Simulation summary

Compound  Space group  System  Theory  Remark  Defect formation enthalpy ΔHf [eV]
PtSeTe  P-3m1  neutral Te interstitial, 24-atom cell, from the pure elements  r2SCAN+D3(BJ)  -  2.81
RbLi₂InCl₆  R-3, #148  neutral indium interstitial, 30-atom host supercell, chemical potentials taken from the elemental phases  r2SCAN+D3(BJ)-ATM  doubtful: it includes the strain energy of another functional's geometry  1.35
Ni₂Cu₃Al₃  P-62m, #189  neutral copper monovacancy, 24-atom host supercell, chemical potentials taken from the elemental phases  SevenNet-0 (machine-learned potential)  -  0.83
Ti₃Pd₂Al₂  R-3m, #166  neutral aluminum monovacancy, 28-atom host supercell, chemical potentials taken from the elemental phases  r2SCAN+D3(BJ)  doubtful: it includes the strain energy of another functional's geometry  3.60
Cr4AlTe8  F-43m  neutral Cr vacancy, 26-atom cell, from the pure elements  MACE-MPA-0 (machine-learned potential)  -  1.68
Ti₃VC₂P₂  P3m1, #156  neutral antisite vanadium on the titanium sublattice (site 3 of 3), 32-atom host supercell, chemical potentials taken from the elemental phases  HSE06 hybrid DFT  doubtful: it includes the strain energy of another functional's geometry  0.73
Y5InAl2  Fmmm  neutral In vacancy, 32-atom cell, from the pure elements  vdW-DF3-opt1  doubtful: it includes the strain energy of another functional's geometry  2.87
Hf₂Pt₂Se₅Te₃  Pm, #6  neutral tellurium monovacancy (site 3 of 3), 24-atom host supercell, chemical potentials taken from the elemental phases  r2SCAN+D3(BJ)+SOC  doubtful: it includes the strain energy of another functional's geometry  1.78